Simulation summary

When tetragonal Ba2Ca2Zn3As3F5 (P4/nmm, no. 129) is calculated with HSE06 with independent particles, at long wavelengths, the long-wavelength birefringence in the independent-particle approximation with HSE06 bands is 0.052 and the HSE06 independent-particle refractive index in the long-wavelength limit is 2.63.